Calculated properties

BEEF-vdW (Quantum ESPRESSO) run on O2 on a monolayer of Cu on Cr(110) at -4% strain, bare finished: O2 dissociation barrier = 0.00 eV, O2 dissociative adsorption energy = -3.02 eV, work function before O2 arrives = 5.11 eV
BEEF-vdW (Quantum ESPRESSO) run on O2 on 1 ML Os/Ru(0001) at an oxygen coverage of 3/4 ML finished: O2 dissociation barrier = 0.73 eV, O2 dissociative adsorption energy = -2.59 eV
BEEF-vdW (VASP) run on O2 with 3/4 ML coadsorbed oxygen on an Os(0001)-supported Re monolayer at -2% strain finished: O2 dissociation barrier = 0.38 eV, O2 dissociative adsorption energy = -4.96 eV, work function before O2 arrives = 6.53 eV
PET-MAD (a learned potential) run on O2/Co(0001) system without coadsorbates finished: O2 dissociation barrier = 0.00 eV, O2 dissociative adsorption energy = -8.02 eV